- CdHgZnSe3 (P3m1): Stillinger-Weber (force field) B0 57 GPa